Formula & Space group & System & Theory & Remark & Result \\
\hline
solid W(C13H28N3)(NtBu)2Cl (C13H28N3 has SMILES CC(C)N=C([N-]C(C)C)N(C(C)C)C(C)C) & - & P-1 phase, molecular solid, 2 formula units in each primitive cell & rev-vdW-DF2 & - & density 1.456 g/cm³ \\
bare α-Al2O3(0001) & - & ordered monolayer of the phosphonic acid C8H19O3P (R-PO(OH)2 → RPO3H* + H*, R = octyl, H* on a surface anion), 5.11 molecules per nm², 1 per cell & optB88-vdW on rev-vdW-DF2 geometries & not checked against measurements; protons moved, so the layer isn't quite the equation's product; includes a rearrangement of the surface & monolayer formation energy per molecule from the uncoated substrate and the vapor (negative values favorable) -4.42 eV \\
outward migration of fluorine at Mo(110) & - & the most weakly bound atom of an adsorbed layer of 5.3 F atoms/nm² (3 per cell), with the others left on the surface, from its most stable site 2.15 to 4.3 Å deep to that on the surface & BEEF-vdW + harmonic transition-state theory on rescaled rev-vdW-DF2 geometries and vibrations & not checked against measurements; the saddle leads to a state with another adatom moved & log₁₀ rate constant (s⁻¹) at 200 °C 6.0; log₁₀ rate constant (s⁻¹) at 300 °C 7.2; log₁₀ rate constant (s⁻¹) at 400 °C 8.1 \\
Fe⁺ + O2CH + 2e⁻ product channel in the electron ionization of gas-phase Fe(O2CH) & - & - & ωB97M-V//ωB97X-D3(BJ) & not checked against measurements; a ground state's spin is unsure & thermochemical threshold E_th(0 K) 11.67 eV \\
wurtzite AlN doped with 8.33% Ga on the cation sites & - & zero pressure, one Al44Ga4N48 SQS & LDA & the same calculation in r2SCAN+rVV10 missed its lab check & high-frequency relative permittivity ε_∞ perpendicular to c 4.53; ε_zz^∞ (z ∥ c) 4.75 \\
CO(ads) on CoSi(100) with Co/Si termination & - & - & detailed balance with unit sticking on RPBE//rev-vdW-DF2 & the same calculation in rev-vdW-DF2 missed its lab check on binding energies & log10(k_des/s⁻¹) at 200 °C -1.7; log10(k_des/s⁻¹) at 300 °C 1.3; log10(k_des/s⁻¹) at 400 °C 3.4 \\
electron-impact dissociative attachment of CF3Cl gas forming CF2Cl and F⁻ & - & - & B2GP-PLYP-D3(BJ)//ωB97X-D3(BJ) & not checked against measurements & thermochemical threshold E_th(0 K) 1.77 eV \\
reaction Ru(C6H6)(tmm)(g) + 2 CH3OH(g) → Ru(s) + 5 C2H4(g) + 2 CO(g) & - & tmm: trimethylenemethane & rev-vdW-DF2 & this method missed its lab check, putting depositions too far uphill & reaction energy without zero-point or thermal corrections 2.68 eV; reaction free energy ΔG(T = 200 °C, p_i = 1 bar for each gas) -0.90 eV; reaction free energy ΔG(T = 300 °C, p_i = 1 bar for each gas) -1.56 eV; reaction free energy ΔG(T = 400 °C, p_i = 1 bar for each gas) -2.22 eV \\
gas-phase reaction Al(C2H5)2(acac) → Al(CH3C(O)CHC(CH2)O)(C2H5) + C2H6 & - & acac: acetylacetonate & PBE0-D3(BJ) & - & magnitude of the imaginary vibrational wavenumber at the saddle point 1443 cm^-1; C-H separation at the saddle point for the dissociating bond 1.459 Å; Al-C separation at the saddle point for the dissociating bond 2.152 Å; C-H bond length in the transition state (forming bond) 1.462 Å \\
gas-phase dissociation Mo(NtBu)(NMe2)2 → Mo(NtBu)(NMe2) + NMe2 & - & - & PBE0-D3(BJ)//ωB97X-D3(BJ) & not checked against measurements; a ground state's spin is unsure & bond cleavage energy at 0 K 2.87 eV \\
excess Co atom in non-crystalline Si2N2O & - & Fermi energy at midgap & DD-PBE0 on r²SCAN geometries & not checked against measurements; a learned potential made the glass; the guest binds to a flaw of the glass in some cells & energetically favored charge state 1 e \\
InAl7N8 & Cm & Er on In's site, an ordered alloy & r²SCAN with HSE06 band edges + a polaron self-interaction correction & such peaks were too low in GaN & emission peak energy for radiative electron capture in charge state +1 3.36 eV \\
non-crystalline SiOCN with 11 atom % H (represented by Si40O40N18C10H14) & - & reaction Si-C + HF → Si-F + H-C of one molecule with one Si-C bond, at one 1.98 Å bond picked for a low transition state, with the attacked Si bonded to 2 O, 1 N and 1 C, and the leaving C to 2 H and 2 Si at angles of 97°, 109° and 140° to the bond & r²SCAN on r²SCAN+rVV10 geometries & not checked against measurements; the glass is a bond-switching model & encounter complex energy relative to the infinitely separated molecule and glass -0.46 eV \\
Ga-Zn-O in the amorphous phase (Ga:Zn at. ratio 2:1) & - & O atom (neighbours Ga at 1.86 Å (which has 4 O), Ga at 1.91 Å (5 O), Ga at 1.98 Å (4 O); 2.23 Å from the defect) at an O vacancy holding one H (charge +1; as H on metal; the missing O was bonded to 3 Ga; nearest metals Ga at 1.8 Å, Ga at 2.0 Å, Ga at 2.3 Å, Zn at 3.2 Å and Ga at 3.3 Å) & HSE06 ΔSCF on r²SCAN geometries & not checked against measurements; a learned potential made the glass; without the cell's charged background, about 0.2 eV higher per unit of positive charge & O 1s XPS binding energy shift vs. the mean over O atoms in the defect-free film 0.64 eV \\
dissociation of gaseous Ir(CO)3(NO) into Ir(CO)3 and NO & - & - & PBE0-D3(BJ)//ωB97X-D3(BJ) & not checked against measurements & bond cleavage energy at 0 K 2.03 eV \\
bond cleavage in Ta(NH3)I* yielding Ta(NH3)* + I* on ε-TaN(10-11) terminated by N atoms & - & - & harmonic transition-state theory on optB88-vdW//rev-vdW-DF2 & the same calculation in rev-vdW-DF2 missed its lab check on barriers & log10 of the forward rate constant in s⁻¹ at 200 °C 9.7; log10 of the forward rate constant in s⁻¹ at 300 °C 10.2; log10 of the forward rate constant in s⁻¹ at 400 °C 10.5; log10 of the reverse rate constant in s⁻¹ at 300 °C, per site at unit coverages 10.1 \\